monoclinic Al2InAsSb2 [#8] by SevenNet-0 (machine-learned potential) → volume per atom 30 Å³/atom
hexagonal Ni3Ru3GeSi2 [#189] by r2SCAN → density of electronic states g(E) within roughly 0.4 eV on either side of the Fermi level 0.724 states/eV per atom